Computed values

Task: estimate the r²SCAN result for a (101̄1)-oriented surface of NbTaC₂ (P6₃/mmc).
Answer: surface formation energy 2.7 J/m2

Q: What does r2SCAN+rVV10 give for the (100) surface of HfSb2 (P4/nmm)?
A: The surface formation energy is 0.9 J/m2.